First-principles data

compound  space group  system  theory  result
Pb₃Si₃C₄Ge₂  P3m1  same cell size and shape as Sn₃Si₃C₄Ge₂  DFT-LDA  DOS near EF (about ±0.4 eV) 0.185 states/eV per atom
NiPtCd2Al8  P2/m  -0.75% biaxial strain in the (001) plane  GGA-PBEsol  DOS near EF (about ±0.4 eV) 0.306 states/eV per atom; strain energy Es 1.158 meV per atom; direction-averaged in-plane stress σip (positive for tension) -1.312 GPa
Nb₄AlTe₈  F-43m  (111) in-plane biaxial strain of -3%  rev-vdW-DF2  DOS near EF (about ±0.4 eV) 0.478 states/eV per atom
Co₃NiSi₈  Pm-3m  pressurized to 16 GPa  GGA-PBEsol  DOS near EF (about ±0.4 eV) 0.269 states/eV per atom